Calculated properties

Formula, Case, Method, d_N-C [Å], d_N-Zr [Å], Length of the N-Zr bond to the substrate [Å], Vertical distance above the highest heavy atom of the adsorbate-free surface [Å]
bare monoclinic ZrO2(-111), "N atom (bonded to 2 C and Zr, and to Zr of the surface; one of 3 alike) of intact adsorbed ZrCp(NMe2)3, coverage 0.75 per nm²", r2SCAN+rVV10, 1.47, 2.34, 2.43, 1.3